| crystal | symmetry | method | result |
|---|---|---|---|
| AlHg2CuS4 | I-42m | the study of doping limits (r2SCAN, against HSE06's band edges) | E_pin(p-type) − E_VBM 0.54 eV; n-type doping limit (E_CBM − E_F) 0.165 eV |
| Hg3TeS2 | C2 | the study of doping limits (r2SCAN+rVV10, against HSE06's band edges) | E_pin(p-type) − E_VBM -0.29 eV; n-type doping limit (E_CBM − E_F) 0.21 eV; minimum of the electron and hole doping limits -0.29 eV |
| CdCuAgSiTe4 | I-4 | the study of doping limits (r2SCAN+rVV10, against HSE06's band edges) | E_pin(p-type) − E_VBM -0.01 eV; n-type doping limit (E_CBM − E_F) 1.127 eV |
| GaZnCuSe3 | I-42d | the study of doping limits (r2SCAN, against HSE06's band edges) | E_pin(p-type) − E_VBM 0.17 eV; n-type doping limit (E_CBM − E_F) 0.44 eV; minimum of the electron and hole doping limits 0.17 eV |
| ZnGaPS | Pmn21 | the study of doping limits (r2SCAN, against HSE06's band edges) | E_pin(p-type) − E_VBM 0.19 eV; n-type doping limit (E_CBM − E_F) 0.73 eV |
| ilmenite-type lithium niobate | - | the study of doping limits (r2SCAN, against HSE06's band edges) | E_pin(p-type) − E_VBM 2.42 eV; n-type doping limit (E_CBM − E_F) 0.83 eV; minimum of the electron and hole doping limits 0.83 eV |
| CdSb2O6 | P-31m | the study of doping limits (r2SCAN, against HSE06's band edges) | E_pin(p-type) − E_VBM 1.66 eV |
| Cd3MgS4 | Pmn21 | the study of doping limits (r2SCAN+rVV10, against HSE06's band edges) | E_pin(p-type) − E_VBM 0.09 eV; n-type doping limit (E_CBM − E_F) -0.50 eV; minimum of the electron and hole doping limits -0.50 eV |